Calculated properties

r2SCAN+rVV10 run on K1 Li2 Nb1 Se4 (I-42m, #121) finished: calculated min. direct gap = 1.82 eV